According to rev-vdW-DF2, F absorbed interstitially just under the Si-terminated TaSi₂(101̄2) surface (least tightly bound of 10 adsorbed F per cell (9.8 per nm²), incorporated at its most favorable site up to 2.15 Å into the slab, with the others kept on the surface) (remark: the layer reconstructs the surface, and other reconstructions may be lower; metastable, as a structure with a displaced host atom lies over 1 eV lower) has a vertical offset of F above the highest atoms of the clean substrate of -2.07 angstrom, a minimum F–Si interatomic distance of 1.82 angstrom, a minimum F–Ta interatomic distance of 2.21 angstrom, a minimum separation between this F and the remaining F adatoms of 4.35 angstrom and a q_Bader(F) of -0.92 e. At the rev-vdW-DF2 level, subsurface interstitial F under the Al-terminated Al3Ti(110) surface (1.4 F atoms/nm², most stable site up to 2.15 Å deep) shows a vertical offset of F above the highest atoms of the clean substrate of -1.88 angstrom, a minimum F–Al interatomic distance of 1.87 angstrom, a minimum F–Ti interatomic distance of 2.14 angstrom and a q_Bader(F) of -0.97 e.